When the reaction C2H3O2* → C2H3O* + O* at a full inhibitor layer of acetic acid (bound by AcOH → C2H3O2* + ½ H2; 7.4 per nm²) on pristine W(110) (1.48 nm² cell) is calculated with transition-state theory on optB88-vdW//r2SCAN+rVV10 (remark: r2SCAN+rVV10 missed its lab check on layers' densities and losses; faster ways of decomposing weren't searched; the loss may only thin the layer; the product can fall back, so it assumes a further step that takes 1 s; the products may lie far above their lowest places), the log10 of the net rate per site in s⁻¹ at 150 °C, ignoring competing reactions is -23.3, the log10 of the net rate per site in s⁻¹ at 250 °C, ignoring competing reactions is -18.8, the log10 of the net rate per site in s⁻¹ at 350 °C, ignoring competing reactions is -15.8 and the log10 of the net rate per site in s⁻¹ at 450 °C, ignoring competing reactions is -13.6.
We ran transition-state theory on HSE06-D3(BJ)//r2SCAN+rVV10 on the reaction O-[C3H9Si]* + Mo(NMe2)4 → O-Mo(NMe2)3* + [C3H9Si]NMe2 (Mo(NMe2)4 = tetrakis(dimethylamido)molybdenum) at a full inhibitor layer of (dimethylamino)trimethylsilane (bound by SiMe3(NMe2) + H* → SiC3H9* + C2H7N; 2.8 per nm²), less one molecule per cell, on a-SiO2 (4.1 OH/nm²) (1.45 nm² cell, gas at 10 Pa) (remark: not checked against measurements; from a constrained structure, not a true saddle; one patch of a glass that a learned potential made; the separated products may be too high; the slab has a lower form; with estimated vibrations) and found that its log10 of the net rate per site in s⁻¹ at 150 °C, ignoring competing reactions is -28.3, its log10 of the net rate per site in s⁻¹ at 250 °C, ignoring competing reactions is -23.8 and its log10 of the net rate per site in s⁻¹ at 350 °C, ignoring competing reactions is -20.8.
When the reaction Ru(tmm)(CO)3 → C7H5O3Ru* + H* (by C-H scission; Ru(tmm)(CO)3 = tricarbonyl(trimethylenemethane)ruthenium) at a full inhibitor layer of CF3COOH (bound by CF3COOH → C2O2F3* + ½ H2; 6.3 per nm²), less one molecule per cell, on pristine Ru(0001) (1.57 nm² cell, gas at 10 Pa) is calculated with transition-state theory on rev-vdW-DF2//r2SCAN+rVV10 (remark: not checked against measurements; from a constrained structure, not a true saddle; the inhibitors move aside, over an unknown barrier; the top may be a constrained point on the way into the layer; with estimated vibrations), the log10 of the net rate per site in s⁻¹ at 150 °C, ignoring competing reactions is -29.9, the log10 of the net rate per site in s⁻¹ at 250 °C, ignoring competing reactions is -24.5 and the log10 of the net rate per site in s⁻¹ at 350 °C, ignoring competing reactions is -20.8.
We ran transition-state theory on r2SCAN+rVV10 on the reaction [C2H3O2]* + Hf(NO3)4 → NO3* + [C2H3O2]Hf(NO3)3 at a full inhibitor layer of acetic acid (bound by AcOH + NH2* → C2H3O2* + NH3; 4.3 per nm²), less one molecule per cell, on amorphous Si3N4 with 4.3 NH2 and 4.3 NH per nm² (1.16 nm² cell, gas at 10 Pa) (remark: not checked against measurements; from a constrained structure, not a true saddle; its edge-sharing tetrahedra may be unusually reactive; one patch of a glass that a learned potential made; the slab has a lower form; with estimated vibrations) and found that its log10 of the net rate per site in s⁻¹ at 150 °C, ignoring competing reactions is -13.6, its log10 of the net rate per site in s⁻¹ at 250 °C, ignoring competing reactions is -10.9 and its log10 of the net rate per site in s⁻¹ at 350 °C, ignoring competing reactions is -9.7.